Simulation summary

compound & system & method & remark & doping-induced shift of the fourth-lowest split conduction-band-edge level [eV] & spectral-weight fraction of the fourth-lowest CBM-derived level [%] \\
\hline
4H-SiC (P63mc) at a substitutional Ti doping level of 7.6×10²⁰/cm³ (1.56% of C lattice sites) & neutral dopant in a periodic supercell, quasi-cubic site with 4 Si neighbors, undoped r2SCAN lattice parameters, Cs site symmetry, without SOC & LAK on r²SCAN geometries & not checked against measurements & 0.319 & 21 \\